First-principles data

splitting of surface-bound SiN(CH₃)₂ into surface-bound N(CH₃)₂ and one silicon adatom on the cobalt/silicon-terminated (110) face of CoSi₂ | rev-vdW-DF2 (remark: not checked against measurements) | energy change of the surface reaction, each species adsorbed on its own: 0.08 eV
the gas-phase protolysis WBr5 + HCl → WBr4Cl + HBr | ωB97X-D3(BJ) | distance between the newly bonded W and Cl atoms in the first product: 2.21 angstrom | BO_Mayer(W–Cl) of the new bond in product 1: 1.25 | Hirshfeld charge q(W) in the first product: 0.41 e | distance between the newly bonded H and Br atoms in the second product: 1.42 angstrom | Mayer bond order (MBO) of the newly formed H–Br bond in the second product: 0.99
clean RuAl(110) surface, ordered monolayer of the phosphonic acid C2H7O3P (R-PO(OH)2 → RPO3H* + ½ H2, R = ethyl), 3.19 molecules/nm², 2 per cell | optB88-vdW on rev-vdW-DF2 geometries (remark: not checked against measurements; r2SCAN+rVV10's magnetism here may be an artefact; noisy by about 0.05 eV) | substrate workfunction (WF) before SAM deposition: 4.92 eV
vacant Si site near the interface between a pseudomorphic Si₀.₅Ge₀.₅ layer and its Si(001) substrate, 2.1 Å deep in Si₀.₅Ge₀.₅ from interface 1, site coordinated by 1 Ge and 3 Si | DFT-HSE06 (remark: one site in one model; shallow levels aren't counted) | thermodynamically stable charge state for E_F at the Si₀.₅Ge₀.₅ valence band maximum: 0.00 e | q(E_F = E_CBM), Si₀.₅Ge₀.₅: -2 e
a-InGaZnO (In:Ga:Zn = 4:1:1), O atom (of a hydroxyl; neighbours In at 2.14 Å (which has 6 O), In at 2.21 Å (5 O); H at 0.985 Å; 0.99 Å from the defect) at interstitial H (charge -1; as a hydroxyl; nearest metals In at 2.6 Å, In at 2.7 Å, In at 2.7 Å, In at 3.0 Å and In at 3.1 Å) | LAK ΔSCF on r2SCAN geometries (remark: a learned potential made the glass; it may ionize in a larger cell; metals trap two of the electrons, and in HSE06 such forms are almost never as stable as charge +1; without the cell's charged background, about 0.2 eV higher per unit of positive charge) | ΔE_B(O 1s) with respect to the pristine-film O average: 0.98 eV
reaction AlH2(dmap)* → AlH(dmap)* + H* on Al/Cu-terminated θ-CuAl2(101), dmap: 1-dimethylamino-2-propoxide | harmonic transition-state theory on rev-vdW-DF2 (remark: this method missed its lab check on barriers; a bond is so stretched that an adsorbate may be little more than its pieces; the path may not begin at the reactant's pose) | 200 °C forward rate constant, log10(k/s⁻¹): 9.5 | 300 °C forward rate constant, log10(k/s⁻¹): 10.0 | 400 °C forward rate constant, log10(k/s⁻¹): 10.4
gaseous CaMe2, name: dimethylcalcium | binary-encounter-Bethe (BEB) theory on G0W0 levels//ωB97X-D3(BJ) (remark: this method missed its lab check) | peak value of the total electron ionisation cross-section Q_ion: 12.1 Å²
the reaction HI* → H* + I* on Ru(0001) precovered with 1.3 PhEt per nm², 1.59 nm² cell, PhEt: ethylbenzene | rev-vdW-DF2 | length of the breaking I-H bond in the transition state: 1.80 angstrom | abs(ν_imag) at the TS, rigid slab: 538 1/cm | total net Bader charge of the adsorbed species in the TS geometry: -0.03 e | zero-point vibrational energy correction to the forward reaction barrier: -0.03 eV
a-InGaZnO (In:Ga:Zn = 1:3:6), O vacancy with one H 4.0 Å away (charge 0; as H on metal; the missing O was bonded to 1 Ga and 3 Zn; the metals nearest to the vacant site are Zn at 1.6 Å, Zn at 1.7 Å, Zn at 1.8 Å, Zn at 3.5 Å and Zn at 3.5 Å) | DFT-HSE06 (remark: not checked against measurements; a learned potential made the glass) | E(q) − [E(q+1) + E(q−1)]/2 (positive means charge state q is never stable): 0.81 eV
protonolysis reaction Sn(CH₃)₄(g) + PH₃(g) → Sn(CH₃)₃(PH₂)(g) + CH₄(g) | ωB97X-D3(BJ) | Δ‡S at 298 K and 1 bar (singlet PES, referenced to separated reactants): -135.2 J/(mol K) | ΔE_ZPE (singlet TS minus separated reactants): -2.3 kJ mol⁻¹
a-GaZnO (Ga:Zn = 1:2), O atom (bonded to 1 Ga and 2 Zn; 2.88 Å from the defect) at an O vacancy (charge 0; the missing O was bonded to 1 Ga and 3 Zn; nearest metals Zn at 1.4 Å, Ga at 1.7 Å, Zn at 2.5 Å, Zn at 2.7 Å and Zn at 2.8 Å) | HSE06 on r2SCAN geometries (remark: such values missed their lab check; a learned potential made the glass) | ¹⁷O quadrupolar coupling constant C_Q: 5.67 MHz
wurtzite AlN (P63mc), Y on Al's site next to Zn on Al's site, charge +1, spin 1, about C1 symmetry, nucleus: N with 3 Al at 1.86 to 1.90 Å and 1 Zn at 1.93 Å, 2.95 Å from the atom with the most spin | DFT-HSE06 | isotropic hyperfine parameter A_iso of ¹⁴N: 3.94 MHz | ¹⁴N dipolar HFCC A_dip (A∥ = A_iso + 2A_dip): 4.23 MHz | ¹⁴N nuclear quadrupole coupling constant: 1.81 MHz | EFG asymmetry parameter η: 0.32 | N↑ − N↓ in the atom's Voronoi cell: 0.195 electrons | local s-channel spin population (PAW-sphere projection): 0.006 electrons